transition-state theory on r²SCAN+rVV10 gives the reaction Si-O + HCl → Si-Cl + H-O of one molecule with one Si-O bond in Si27C18O45H54 supercell representing low-k OSG (SiCOH) with 2 terminal methyls per 3 Si (at one 1.65 Å bond picked for a low transition state, with the attacked Si bonded to 3 O and 1 C, and the leaving O to 2 Si at an angle of 127° to the bond) (remark: not checked against measurements; the glass is a bond-switching model; rough, as the saddle's unstable mode wasn't resolved; no tunnelling or back reaction) a pre-exponential factor including the ZPE term at 900 °C (log10 of the value in s⁻¹) of 11.8.